crystal & symmetry & case & theory & remark & result \\
\hline
ordered InSe$_{0.75}$S$_{0.25}$ & No. 156 & - & rSCAN & doubtful: it includes the strain energy of another functional's geometry & enthalpy of formation -0.68 eV per atom \\
PdNiGeSi & Pmc21 & (010) surface, 17.8 Å film & DFT-r2SCAN & - & surface energy 1.74 J/m2 \\
CdZn3S2Te2 & P3m1 & - & vdW-DF3-opt1 & - & computed widest DOS gap near the Fermi level E$_{F}$ 0.244 eV; computed energy of the lowest unoccupied state relative to the highest occupied state 0.244 eV \\
Al$_{3}$BGa$_{2}$N$_{6}$ & No. 146 & Fe$_{\mathrm{Ga}}$ defect (site 2 of 2), sublattice concentration 1/8 & DFT-HSE06 & doubtful: it includes the strain energy of another functional's geometry & substitution energy 1.13 eV \\